Relaxed structures from a DFT study of a Si vacancy near the interface of SiO2 on relaxed Si0.25Ge0.75(001)

They can include metastable forms and reference structures, such as a clean host or a free molecule. Learned potentials proposed many of the starting structures, and made any amorphous part.

A periodic cell (Ge70H4O72Si65, charge -4), relaxed in r2SCAN:
211
Lattice="11.2212 0 0 0 11.2212 0 0.0683 0.5976 30.4881" pbc="T T T"
O 10.639 5.46 0.067
O 11.195 0.379 0.305
O 3.518 11.1 0.404
Ge 6.614 1.115 0.493
O 5.314 9.264 0.483
Ge 1.695 7.43 0.566
Si 6.705 6.414 0.747
Si 1.004 1.545 0.849
Si 4.861 4.864 0.769
Si 10.124 10.448 0.822
Si 9.646 4.475 0.903
Si 5.899 8.373 1.744
Si 2.785 0.393 1.822
Ge 5.705 2.96 1.904
Ge 2.968 5.817 1.899
Ge 8.377 0.221 2.012
Ge 0.102 8.714 1.953
Ge 11.052 3.05 2.156
Ge 8.359 5.787 2.319
Ge 4.212 1.64 3.324
Ge 4.335 7.279 3.316
Ge 7.093 9.843 3.324
Ge 1.595 10.067 3.333
Ge 1.483 4.432 3.363
Ge 9.892 7.325 3.436
Ge 9.726 1.605 3.562
Ge 7.039 4.231 3.58
Ge 5.633 0.13 4.682
Ge 0.064 0.178 4.78
Si 2.879 3.049 4.762
Ge 0.074 5.837 4.786
Ge 5.618 5.775 4.808
Si 2.947 8.67 4.761
Si 8.515 8.653 4.844
Si 8.47 2.988 5.004
Ge 7.035 1.532 6.213
Ge 1.493 1.635 6.163
Si 4.226 4.395 6.191
Si 9.913 4.422 6.223
Ge 7.11 7.202 6.186
Ge 1.519 7.27 6.151
Si 4.283 10.021 6.176
Si 9.897 10.008 6.201
Ge 2.921 0.199 7.584
Ge 8.518 0.176 7.613
Ge 0.088 3.039 7.593
Ge 5.646 3.01 7.595
Ge 2.886 5.818 7.589
Ge 8.529 5.807 7.617
Ge 0.083 8.639 7.607
Ge 5.69 8.656 7.565
Ge 9.904 1.633 9.034
Ge 1.504 4.41 9.046
Ge 7.127 4.375 9.044
Ge 4.287 7.252 9.014
Ge 1.526 10.018 9.048
Ge 7.106 10.012 9.044
Ge 4.27 1.626 9.063
Ge 9.9 7.231 9.065
Ge 5.674 5.8 10.422
Si 8.496 8.639 10.435
Ge 0.102 0.218 10.456
Ge 5.716 0.227 10.474
Si 2.912 3.048 10.454
Si 8.569 3.033 10.459
Ge 0.087 5.799 10.476
Si 2.938 8.648 10.452
Si 4.279 4.419 11.838
Ge 1.552 7.21 11.847
Ge 7.096 7.233 11.817
Si 4.313 10.027 11.829
Si 9.884 10.016 11.777
Ge 1.546 1.656 11.87
Ge 7.157 1.682 11.874
Si 9.947 4.372 11.87
Ge 8.491 5.758 13.177
Ge 0.044 8.619 13.152
Ge 8.583 11.431 13.231
Ge 3.02 11.477 13.247
Ge 5.707 3.113 13.26
Ge 2.928 5.776 13.318
Ge 5.65 8.615 13.261
Ge 0.204 3.096 13.352
Ge 1.484 10.024 14.508
Ge 9.895 7.144 14.578
Ge 7.185 9.968 14.61
Ge 9.959 1.653 14.692
Ge 7.01 4.612 14.744
Ge 4.35 1.752 14.767
Ge 4.285 7.202 14.782
Ge 1.722 4.342 14.964
Si 8.434 3.073 15.924
Si 2.719 8.607 16.012
Si 8.6 8.594 15.975
Ge 5.824 11.394 16.017
Ge 0.093 5.849 16.128
Ge 0.235 11.447 16.075
Ge 5.522 5.841 16.411
Si 3.237 3.068 16.694
Si 10.396 9.587 17.14
Ge 3.841 10.4 17.104
Si 2.206 0.969 17.293
Si 7.195 1.672 17.322
Si 0.844 7.815 17.347
Ge 9.882 4.254 17.419
Si 7.064 7.489 17.425
H 10.842 3.174 17.942
O 2.631 4.182 17.899
Si 5.239 2.705 18.186
O 8.382 1.095 18.37
O 7.845 6.498 18.468
O 6.501 8.672 18.498
H 4.067 10.019 18.567
O 9.849 10.047 18.645
O 2 0.881 18.983
O 0.959 7.483 18.998
O 4.549 1.596 19.231
Si 8.82 5.457 19.192
O 5.641 3.869 19.304
Si 2.294 4.374 19.441
Si 8.993 11.204 19.364
O 0.773 4.894 19.628
Si 3.105 1.58 19.942
Si 0.31 6.397 20.006
O 9.918 6.364 20.005
Si 6.672 9.291 19.973
O 7.711 10.52 20.084
O 3.18 5.492 20.185
O 2.521 3.041 20.318
O 7.943 4.658 20.332
O 9.997 0.655 20.48
Si 6.379 4.359 20.636
O 5.261 9.838 20.613
O 7.206 8.159 21.031
O 5.591 5.682 21.133
O 3.889 7.696 21.121
Si 4.058 6.121 21.345
O 3.361 0.901 21.376
O 0.787 6.698 21.534
Si 4.418 9.06 21.759
O 6.291 3.297 21.883
Si 10.599 11.445 21.915
O 0.982 11.469 22.15
O 10.151 9.913 22.166
O 3.111 9.788 22.354
Si 2.555 11.304 22.478
Si 6.968 8.11 22.625
O 3.647 5.763 22.887
O 9.954 1.199 23.027
Si 0.275 6.555 23.047
O 5.486 8.704 22.955
O 7.15 6.596 23.129
O 10.289 7.577 23.314
O 10.833 5.114 23.413
O 8.046 9.01 23.425
Si 9.657 9.037 23.416
Si 6.321 3.037 23.474
O 7.667 2.229 23.842
O 5.101 2.092 23.94
O 2.953 0.574 23.967
O 1.538 6.819 24.029
Si 9.152 1.815 24.272
O 6.249 4.441 24.31
Si 2.996 6.174 24.315
Si 7.086 5.819 24.534
O 9.922 3.115 24.809
Si 10.046 4.715 24.775
O 10.152 9.633 24.809
Si 4.064 1.303 24.892
O 8.594 5.41 24.931
O 2.883 4.845 25.219
O 3.866 7.243 25.166
O 9.114 0.731 25.476
O 6.411 6.844 25.609
O 3.249 2.349 25.798
O 4.828 11.512 25.912
O 10.942 5.169 26.029
Si 10.079 10.746 25.951
O 0.389 11.236 26.151
Si 5.04 7.474 26.267
Si 3.273 3.831 26.407
O 5.021 9.044 26.686
O 4.706 4.131 27.082
O 2.771 10.497 27.117
Si 4.401 10.494 27.124
O 9.52 10.088 27.315
Si 1.347 11.171 27.461
O 2.217 3.916 27.606
Si 10.754 5.137 27.632
O 4.835 6.654 27.644
O 1.454 1.456 27.985
O 9.249 5.627 27.969
O 10.993 3.617 28.195
Si 5.223 5.175 28.214
O 0.615 6.175 28.249
O 6.81 4.869 28.282
Si 1.244 2.971 28.473
O 0.606 10.24 28.551
O 4.883 10.963 28.607
Si 10.288 9.728 28.705
O 10.35 8.153 28.987
Si 8.074 5.491 29.076
Si 0.237 7.086 29.561
H 7.364 2.266 29.723
O 4.554 5.024 29.668
O 7.56 6.898 29.727
O 9.53 10.482 29.901
O 1.612 3 30.032
O 8.644 4.504 30.247
Si 5.036 11.273 30.246
H 2.732 9.029 30.418

A periodic cell (Ge70H4O72Si65, charge -3, net moment 1 μB), relaxed in r2SCAN:
211
Lattice="11.2212 0 0 0 11.2212 0 0.0683 0.5976 30.4881" pbc="T T T"
O 10.577 5.559 0.055
O 11.176 0.308 0.323
O 5.408 9.293 0.404
O 3.598 11.118 0.407
Ge 6.706 1.166 0.477
Ge 1.698 7.417 0.485
Si 4.827 4.822 0.696
Si 6.707 6.389 0.721
Si 1.008 1.479 0.792
Si 10.12 10.373 0.829
Si 9.65 4.49 0.868
Si 5.909 8.38 1.691
Si 2.799 0.365 1.806
Ge 5.701 2.931 1.908
Ge 2.944 5.806 1.865
Ge 8.376 0.186 2.024
Ge 0.132 8.642 1.965
Ge 11.082 3.035 2.077
Ge 8.341 5.744 2.311
Ge 4.214 1.586 3.316
Ge 1.491 4.393 3.324
Ge 4.346 7.26 3.271
Ge 7.08 9.809 3.308
Ge 1.631 10.016 3.313
Ge 9.901 7.253 3.422
Ge 9.756 1.59 3.509
Ge 7.052 4.175 3.579
Ge 0.082 0.123 4.745
Si 2.868 2.988 4.746
Si 2.962 8.604 4.745
Ge 5.631 11.293 4.691
Ge 5.612 5.73 4.785
Ge 0.077 5.769 4.783
Si 8.512 8.596 4.817
Si 8.48 2.925 4.986
Ge 1.489 1.575 6.137
Ge 7.11 7.145 6.146
Ge 1.528 7.202 6.135
Ge 7.045 1.468 6.199
Si 4.219 4.342 6.167
Si 9.907 4.36 6.209
Si 4.282 9.948 6.161
Si 9.901 9.956 6.168
Ge 5.629 2.936 7.563
Ge 0.083 2.962 7.578
Ge 2.877 5.744 7.58
Ge 8.515 5.747 7.591
Ge 0.075 8.573 7.571
Ge 5.684 8.564 7.555
Ge 8.512 11.313 7.59
Ge 2.901 11.356 7.556
Ge 4.264 1.54 9.04
Ge 9.897 1.544 9
Ge 1.501 4.319 9.028
Ge 7.092 4.317 8.991
Ge 4.279 7.165 9.004
Ge 9.899 7.164 9.033
Ge 1.514 9.943 9.015
Ge 7.12 9.907 9.022
Si 8.515 2.941 10.373
Si 2.918 2.967 10.434
Ge 0.083 5.718 10.431
Ge 5.668 5.724 10.415
Si 8.495 8.537 10.434
Si 2.907 8.554 10.423
Ge 0.084 11.345 10.432
Ge 5.685 11.304 10.429
Ge 1.534 1.559 11.83
Ge 7.133 1.559 11.772
Si 9.871 4.299 11.762
Si 4.231 4.375 11.819
Ge 1.59 7.067 11.825
Ge 7.064 7.174 11.833
Si 4.349 9.842 11.82
Si 9.888 9.92 11.773
Ge 5.746 3.058 13.129
Ge 8.436 5.637 13.147
Ge 0.06 8.473 13.106
Ge 0.079 3 13.207
Ge 2.999 11.301 13.167
Ge 8.534 11.339 13.181
Ge 3.176 5.92 13.409
Ge 5.477 8.297 13.388
Ge 4.388 1.624 14.541
Ge 9.843 7.058 14.537
Ge 1.599 9.762 14.484
Ge 7.075 9.879 14.489
Ge 9.918 1.559 14.61
Ge 1.533 4.413 14.609
Ge 6.891 4.553 14.735
Si 8.424 3.026 15.865
Ge 4.833 6.762 15.882
Si 8.504 8.534 15.888
Ge 0.183 11.26 15.886
Si 2.88 2.911 15.953
Ge 5.79 11.361 15.961
Ge 0.074 5.819 16.104
Si 2.879 8.436 16.173
Si 2.07 0.919 17.064
Si 10.32 9.5 17.083
Ge 3.798 10.438 17.083
Ge 4.21 4.588 17.209
Si 7.195 1.617 17.271
Si 6.849 7.551 17.323
Si 0.869 7.836 17.296
Ge 9.816 4.274 17.4
H 10.764 3.271 18.081
O 8.335 0.993 18.338
O 7.478 6.341 18.258
Si 5.517 2.865 18.395
O 6.539 8.756 18.449
O 3.021 5.071 18.585
O 9.862 10.024 18.601
H 4.044 10.278 18.586
O 1.825 0.956 18.73
O 4.252 1.933 18.906
O 0.979 7.666 18.961
Si 8.703 5.63 19.053
Si 9 11.158 19.353
O 9.779 6.742 19.617
Si 2.868 1.72 19.697
O 6.234 3.25 19.816
O 0.654 5.203 19.846
Si 2.18 4.649 19.86
Si 0.14 6.732 19.966
Si 6.687 9.262 19.957
O 2.112 3.068 20.131
O 7.767 10.445 20.146
O 8.058 4.998 20.433
O 9.992 0.667 20.451
O 5.253 9.787 20.55
Si 6.658 4.342 20.894
O 5.462 5.426 21.016
O 7.127 8.037 20.961
O 3.247 0.959 21.078
O 2.814 5.245 21.241
O 3.952 7.576 21.216
O 0.416 7.263 21.482
Si 4.129 6.034 21.666
Si 4.433 9.029 21.723
Si 10.591 11.513 21.905
O 0.981 11.5 22.125
O 3.145 9.855 22.226
O 10.086 10.006 22.191
O 6.847 3.555 22.299
Si 2.589 11.383 22.299
Si 6.932 7.992 22.561
O 5.529 8.755 22.923
O 9.977 1.289 23.027
O 6.93 6.469 23.099
Si 0.418 6.968 23.054
O 4.21 5.933 23.294
O 8.14 8.69 23.333
O 10.949 5.545 23.383
Si 9.64 9.197 23.497
O 3.092 0.714 23.748
O 1.877 7.027 23.742
Si 6.573 3.082 23.804
O 10.727 8.064 23.813
O 5.194 2.266 23.976
O 7.712 2.019 24.243
Si 9.322 1.99 24.317
O 9.809 3.505 24.371
Si 3.158 6.356 24.444
Si 7.146 5.938 24.613
O 6.567 4.425 24.736
Si 10.098 5.043 24.653
Si 4.09 1.429 24.8
O 9.559 10.139 24.778
O 8.737 5.884 24.887
O 2.764 5.045 25.297
O 3.841 7.429 25.446
O 3.216 2.486 25.649
O 6.447 7.002 25.631
O 9.762 1.271 25.71
O 4.772 11.63 25.885
O 10.979 5.177 25.995
Si 10.175 10.955 25.985
O 0.573 10.813 26.058
Si 3.222 3.925 26.357
Si 5.14 7.627 26.39
O 5.207 9.199 26.796
O 4.66 4.269 27.008
Si 4.506 10.629 27.151
O 2.894 10.484 27.273
O 9.572 10.332 27.354
Si 1.41 11.065 27.43
O 2.206 3.87 27.59
Si 10.752 5.116 27.584
O 1.315 1.418 27.734
O 5.003 6.769 27.76
O 9.249 5.619 27.929
O 10.965 3.596 28.148
Si 5.249 5.216 28.177
O 0.613 6.129 28.247
O 6.815 4.815 28.274
Si 1.198 2.892 28.364
O 0.654 10.261 28.615
O 5.028 11.183 28.6
Si 10.319 9.775 28.68
O 10.374 8.177 28.839
Si 8.084 5.461 29.039
Si 0.208 7.101 29.491
O 4.544 4.989 29.61
H 7.458 2.299 29.708
O 7.555 6.857 29.711
O 1.606 2.82 29.913
O 9.524 10.397 29.93
O 8.672 4.487 30.211
Si 5.122 11.341 30.251
H 2.758 9.031 30.405

A periodic cell (Ge70H4O72Si65, charge -3, net moment 1 μB), relaxed in r2SCAN:
211
Lattice="11.2212 0 0 0 11.2212 0 0.0683 0.5976 30.4881" pbc="T T T"
O 10.664 5.479 0.093
O 11.199 0.392 0.306
O 3.549 11.124 0.415
Ge 6.647 1.143 0.486
Ge 1.712 7.447 0.548
O 5.341 9.289 0.496
Si 6.709 6.424 0.746
Si 1.014 1.555 0.843
Si 4.861 4.873 0.752
Si 10.134 10.455 0.807
Si 9.658 4.492 0.909
Si 2.792 0.405 1.824
Si 5.902 8.383 1.755
Ge 5.706 2.967 1.903
Ge 2.969 5.83 1.89
Ge 0.115 8.716 1.947
Ge 8.381 0.22 2.01
Ge 11.064 3.056 2.161
Ge 8.359 5.794 2.323
Ge 4.22 1.642 3.327
Ge 4.335 7.284 3.32
Ge 7.095 9.853 3.329
Ge 1.603 10.07 3.331
Ge 1.496 4.443 3.358
Ge 9.902 7.325 3.43
Ge 9.729 1.61 3.557
Ge 7.049 4.229 3.582
Ge 5.636 0.131 4.697
Ge 0.068 0.172 4.777
Si 2.879 3.043 4.774
Ge 0.078 5.838 4.793
Ge 5.619 5.775 4.805
Si 2.945 8.672 4.762
Si 8.521 8.652 4.846
Si 8.472 2.986 5.004
Ge 7.042 1.532 6.22
Ge 1.488 1.632 6.163
Si 4.233 4.398 6.2
Si 9.91 4.422 6.222
Ge 7.111 7.201 6.176
Ge 1.521 7.27 6.157
Si 4.278 10.018 6.176
Si 9.901 10.01 6.207
Ge 2.911 0.198 7.584
Ge 8.516 0.171 7.618
Ge 0.084 3.034 7.599
Ge 5.649 3.005 7.601
Ge 2.881 5.814 7.595
Ge 8.523 5.805 7.615
Ge 0.083 8.636 7.609
Ge 5.684 8.642 7.569
Ge 9.901 1.623 9.037
Ge 1.501 4.403 9.048
Ge 7.126 4.375 9.045
Ge 4.283 7.24 9.021
Ge 1.52 10.015 9.05
Ge 7.103 10.002 9.043
Ge 4.264 1.625 9.063
Ge 9.895 7.229 9.06
Ge 5.668 5.79 10.431
Si 8.49 8.63 10.436
Ge 0.094 0.208 10.464
Ge 5.706 0.212 10.469
Si 2.905 3.041 10.457
Si 8.561 3.02 10.461
Ge 0.078 5.79 10.471
Si 2.928 8.635 10.454
Si 4.271 4.409 11.842
Ge 1.538 7.202 11.845
Ge 7.092 7.224 11.82
Si 4.306 10.015 11.828
Si 9.873 10.005 11.781
Ge 1.541 1.645 11.873
Ge 7.145 1.67 11.867
Si 9.944 4.366 11.872
Ge 8.482 5.747 13.18
Ge 0.032 8.607 13.155
Ge 8.567 11.419 13.231
Ge 3.013 11.463 13.249
Ge 5.697 3.098 13.26
Ge 2.918 5.769 13.316
Ge 5.64 8.602 13.26
Ge 0.193 3.077 13.357
Ge 1.475 10.013 14.504
Ge 9.885 7.132 14.58
Ge 7.169 9.959 14.611
Ge 9.944 1.641 14.693
Ge 7.002 4.597 14.744
Ge 4.339 1.74 14.769
Ge 4.273 7.192 14.783
Ge 1.708 4.342 14.958
Si 8.427 3.065 15.928
Si 2.709 8.598 16.009
Si 8.583 8.582 15.971
Ge 5.812 11.383 16.022
Ge 0.08 5.837 16.132
Ge 0.219 11.431 16.068
Ge 5.509 5.825 16.412
Si 3.212 3.06 16.695
Si 10.379 9.576 17.137
Ge 3.828 10.39 17.105
Si 2.187 0.957 17.29
Si 7.185 1.663 17.323
Si 0.835 7.806 17.343
Ge 9.877 4.241 17.426
Si 7.052 7.477 17.425
H 10.842 3.159 17.936
O 2.62 4.182 17.89
Si 5.23 2.705 18.184
O 8.377 1.091 18.364
O 7.839 6.48 18.453
O 6.493 8.66 18.493
H 4.055 10.008 18.565
O 9.84 10.044 18.638
O 1.98 0.866 18.975
O 0.954 7.484 18.991
O 4.522 1.592 19.207
Si 8.816 5.453 19.194
O 5.64 3.855 19.307
Si 2.284 4.372 19.437
Si 8.987 11.201 19.363
O 0.765 4.9 19.616
Si 3.084 1.571 19.934
Si 0.305 6.401 20.004
O 9.912 6.369 19.996
Si 6.666 9.285 19.969
O 7.701 10.517 20.072
O 3.178 5.478 20.187
O 2.496 3.03 20.301
O 7.941 4.652 20.33
O 9.992 0.654 20.474
Si 6.378 4.355 20.639
O 5.253 9.833 20.602
O 7.205 8.157 21.026
O 5.59 5.683 21.122
O 3.883 7.692 21.111
Si 4.057 6.119 21.342
O 3.354 0.899 21.367
O 0.786 6.701 21.528
Si 4.412 9.056 21.752
O 6.292 3.3 21.889
Si 10.596 11.447 21.912
O 0.979 11.469 22.149
O 10.144 9.916 22.157
O 3.107 9.786 22.348
Si 2.554 11.303 22.476
Si 6.966 8.109 22.62
O 3.657 5.77 22.888
O 5.482 8.702 22.946
O 9.953 1.202 23.022
Si 0.281 6.563 23.045
O 7.145 6.595 23.126
O 10.294 7.582 23.312
O 10.843 5.122 23.413
O 8.045 9.007 23.421
Si 9.656 9.04 23.409
Si 6.326 3.04 23.482
O 7.671 2.23 23.85
O 5.104 2.096 23.944
O 2.96 0.573 23.964
O 1.547 6.828 24.024
Si 9.16 1.821 24.272
O 6.256 4.443 24.319
Si 3.005 6.186 24.314
Si 7.091 5.824 24.534
O 9.929 3.124 24.806
Si 10.051 4.723 24.771
O 10.155 9.642 24.799
Si 4.066 1.307 24.891
O 8.601 5.423 24.93
O 2.894 4.859 25.223
O 3.872 7.258 25.169
O 9.137 0.744 25.483
O 6.418 6.852 25.611
O 3.247 2.354 25.796
Si 10.095 10.749 25.945
O 4.831 11.521 25.919
O 10.946 5.178 26.029
O 0.41 11.221 26.154
Si 5.049 7.485 26.267
Si 3.28 3.836 26.402
O 5.034 9.053 26.706
O 4.714 4.129 27.082
Si 4.42 10.508 27.136
O 2.791 10.507 27.159
O 9.533 10.087 27.309
Si 1.358 11.174 27.47
O 2.225 3.922 27.605
Si 10.761 5.145 27.629
O 4.843 6.66 27.644
O 1.449 1.461 27.992
O 9.26 5.642 27.977
O 10.999 3.63 28.201
Si 5.229 5.179 28.205
O 6.817 4.875 28.296
O 0.621 6.182 28.255
Si 1.25 2.98 28.469
O 0.614 10.245 28.565
O 4.92 10.992 28.618
Si 10.294 9.734 28.699
O 10.354 8.162 29.005
Si 8.083 5.503 29.078
Si 0.244 7.094 29.561
H 7.402 2.297 29.725
O 4.557 5.027 29.661
O 7.571 6.91 29.735
O 9.533 10.493 29.894
O 1.62 3.011 30.031
O 8.659 4.521 30.255
Si 5.061 11.292 30.253
H 2.758 9.049 30.421

A periodic cell (Ge70H4O72Si65, charge -2), relaxed in r2SCAN:
211
Lattice="11.2212 0 0 0 11.2212 0 0.0683 0.5976 30.4881" pbc="T T T"
O 10.676 5.474 0.116
O 11.194 0.34 0.319
O 5.401 9.29 0.437
O 3.599 11.12 0.418
Ge 6.701 1.161 0.484
Ge 1.73 7.41 0.505
Si 4.84 4.803 0.71
Si 6.717 6.376 0.73
Si 1.01 1.508 0.838
Si 10.132 10.391 0.775
Si 9.68 4.465 0.914
Si 5.915 8.371 1.708
Si 2.804 0.373 1.813
Ge 5.715 2.926 1.932
Ge 2.959 5.798 1.886
Ge 0.136 8.656 1.94
Ge 8.388 0.178 2.011
Ge 11.077 3.018 2.16
Ge 8.358 5.754 2.321
Ge 4.216 1.594 3.331
Ge 4.349 7.259 3.293
Ge 7.088 9.816 3.316
Ge 1.621 10.027 3.312
Ge 1.499 4.402 3.355
Ge 9.909 7.278 3.421
Ge 9.736 1.57 3.545
Ge 7.064 4.19 3.592
Si 2.955 8.621 4.75
Ge 5.636 11.307 4.7
Ge 0.083 0.126 4.767
Si 2.877 2.998 4.77
Ge 5.623 5.743 4.805
Ge 0.077 5.794 4.793
Si 8.521 8.613 4.829
Si 8.475 2.936 5.007
Ge 1.52 7.229 6.146
Ge 7.034 1.491 6.216
Ge 1.484 1.593 6.154
Si 4.228 4.358 6.188
Si 9.906 4.381 6.219
Ge 7.116 7.168 6.163
Si 4.274 9.971 6.167
Si 9.899 9.974 6.19
Ge 2.897 0.157 7.573
Ge 0.079 2.989 7.592
Ge 5.637 2.966 7.591
Ge 2.875 5.77 7.578
Ge 8.513 5.766 7.609
Ge 0.074 8.598 7.591
Ge 5.68 8.594 7.559
Ge 8.511 11.349 7.6
Ge 9.887 1.581 9.017
Ge 7.104 4.343 9.03
Ge 1.496 4.363 9.029
Ge 4.277 7.188 9
Ge 9.889 7.195 9.046
Ge 1.502 9.977 9.037
Ge 7.1 9.958 9.021
Ge 4.25 1.58 9.05
Si 2.893 3.005 10.441
Si 8.537 2.98 10.426
Ge 0.068 5.743 10.444
Ge 5.659 5.762 10.428
Si 2.911 8.575 10.418
Si 8.476 8.592 10.42
Ge 0.072 11.393 10.448
Ge 5.692 11.377 10.442
Ge 1.503 1.629 11.848
Ge 7.127 1.623 11.823
Si 9.907 4.338 11.829
Si 4.26 4.373 11.825
Ge 1.531 7.147 11.819
Ge 7.076 7.204 11.822
Si 4.293 9.939 11.786
Si 9.851 9.968 11.763
Ge 11.232 8.547 13.106
Ge 2.968 11.387 13.147
Ge 5.712 3.073 13.22
Ge 8.474 5.72 13.157
Ge 8.528 11.38 13.203
Ge 0.123 3.058 13.325
Ge 2.916 5.731 13.311
Ge 5.609 8.559 13.28
Ge 1.458 9.955 14.423
Ge 4.361 1.595 14.594
Ge 9.883 7.094 14.569
Ge 7.123 9.958 14.615
Ge 9.874 1.623 14.656
Ge 7.027 4.549 14.726
Ge 4.266 7.114 14.83
Ge 1.625 4.334 14.911
Si 8.544 8.55 15.921
Ge 0.158 11.382 15.92
Si 8.4 3.029 15.964
Si 2.691 8.586 15.962
Ge 5.774 11.405 16.038
Si 3.165 2.864 16.245
Ge 0.068 5.849 16.187
Ge 5.569 5.723 16.434
Ge 3.787 10.388 17.039
Si 2.094 0.9 17.104
Si 10.27 9.639 17.066
Si 0.795 7.934 17.307
Si 6.919 1.862 17.368
Si 7.097 7.408 17.416
Ge 9.887 4.198 17.45
H 10.909 3.163 17.954
Si 4.905 3.219 18.297
O 6.471 8.579 18.443
O 8.054 1.249 18.478
O 7.975 6.506 18.459
H 3.988 10.062 18.516
O 9.674 10.261 18.479
O 1.834 0.795 18.766
O 3.762 4.406 18.813
O 0.976 7.804 18.967
O 4.244 1.87 19.053
Si 8.936 5.476 19.228
Si 8.794 11.313 19.331
O 6.09 3.633 19.431
O 1.292 5.28 19.395
Si 2.84 1.572 19.771
Si 2.558 4.4 19.865
O 10.146 6.34 19.892
Si 0.514 6.589 19.929
Si 6.605 9.208 19.922
O 7.59 10.478 20.032
O 2.029 2.914 20.17
O 9.839 0.711 20.451
O 8.115 4.838 20.494
O 5.136 9.66 20.493
Si 6.589 4.346 20.759
O 7.173 8.112 21
O 5.599 5.581 21.123
O 3.227 0.83 21.15
O 3.828 7.494 21.221
O 3.034 4.975 21.308
O 0.88 6.874 21.48
Si 4.18 6.002 21.734
Si 4.335 8.948 21.709
Si 10.513 11.471 21.854
O 6.581 3.352 22.055
O 10.04 9.94 22.061
O 0.907 11.449 22.084
O 3.048 9.753 22.259
Si 2.503 11.284 22.349
Si 6.928 8.084 22.595
O 5.454 8.72 22.898
O 9.921 1.195 23.024
Si 0.433 6.696 23.007
O 7.051 6.569 23.122
O 10.459 7.711 23.343
O 10.984 5.264 23.388
O 4.177 6.003 23.359
O 8.046 8.922 23.401
Si 9.647 9.081 23.356
Si 6.442 3.021 23.621
O 2.988 0.616 23.807
O 5.11 2.163 23.934
O 1.738 6.936 23.945
O 7.653 2.057 24.075
Si 9.226 1.86 24.307
O 6.442 4.401 24.496
Si 3.113 6.324 24.53
O 9.892 3.281 24.608
Si 7.134 5.87 24.567
Si 10.111 4.86 24.69
O 10.074 9.803 24.708
Si 4.04 1.336 24.81
O 8.707 5.647 24.883
O 2.816 4.955 25.33
O 3.8 7.386 25.54
O 9.44 0.936 25.623
O 6.424 6.888 25.637
O 3.224 2.398 25.715
Si 10.218 10.785 25.938
O 4.762 11.537 25.873
O 10.989 5.176 26.009
O 0.587 11.025 26.144
Si 3.275 3.85 26.397
Si 5.146 7.555 26.423
O 5.224 9.131 26.834
O 4.726 4.188 27.031
Si 4.509 10.563 27.162
O 9.618 10.083 27.274
O 2.897 10.434 27.31
Si 1.442 11.081 27.515
Si 10.785 5.094 27.597
O 2.284 3.853 27.654
O 5.038 6.703 27.8
O 1.454 1.394 27.977
O 9.285 5.588 27.972
O 11.022 3.571 28.149
Si 5.287 5.149 28.203
O 6.854 4.758 28.323
O 0.64 6.115 28.266
Si 1.262 2.913 28.452
O 0.658 10.192 28.62
O 5.035 11.143 28.61
Si 10.328 9.696 28.673
O 10.368 8.12 28.977
Si 8.116 5.427 29.072
Si 0.247 7.049 29.54
O 4.573 4.931 29.639
H 7.453 2.311 29.726
O 7.576 6.828 29.733
O 9.536 10.44 29.865
O 1.6 2.953 30.024
O 8.704 4.468 30.258
Si 5.118 11.326 30.252
H 2.793 9.02 30.427
